Calculated properties

Cs2GeI4 in Fmm2, No. 42 was studied in r2SCAN+rVV10, where its density equals 4.35 g cm⁻³, its energy relative to competing phases equals 14 meV/atom and its energy of cohesion equals 2.80 eV/atom. Within DFT (r2SCAN), Ca2SbF4 in R-3m, No. 166 is found to have a density of 3.85 g cm⁻³, an energy relative to competing phases of 68 meV/atom and an energy of cohesion of 5.03 eV/atom. SrCo3Ru3As4 in P-6m2 was studied in DFT (PBE), where its density equals 8.83 g cm⁻³, its energy relative to competing phases equals 64 meV/atom, its energy of cohesion equals 4.78 eV/atom and its total DOS at the Fermi energy equals 0.67 per eV per atom. Within DFT (r2SCAN), RhK3O4 in I-42m, No. 121 is found to have a density of 3.22 g cm⁻³ and an energy of cohesion of 3.60 eV/atom.